DFT results

GeNbO₄ (I4₁md, no. 109), (110) face by r2SCAN → surface energy γ 0.62 J/m2
LiBa₃Sc₂GaAs₂O₅ (I4̄m2, no. 119), (001) face by r2SCAN (remark: may be polar) → surface energy γ 0.95 J/m2